DFT results

RPBE//rev-vdW-DF2 run on reaction Ru(C2H5)Cp(CO)2* → RuCp(CO)2* + C2H5* on Ru(0001) precovered with 1.3 (Cp) per nm², cell cross-section 1.59 nm^2 finished: forward activation barrier from the adsorbed reactant = 0.65 eV, ETS relative to the gas-phase reactant = 0.45 eV, transition-state energy relative to that on the clean surface, both referenced to the gas phase = 0.14 eV
optB88-vdW//rev-vdW-DF2 run on surface reaction CCHCHCH(O)CC_ads → CCHCHCHO_ads + C2_ads over Mo(321) (remark: the same calculation in rev-vdW-DF2 missed its lab check; the barrier may be too low, as DFT didn't follow the whole path) finished: forward activation barrier from the adsorbed reactant = 0.46 eV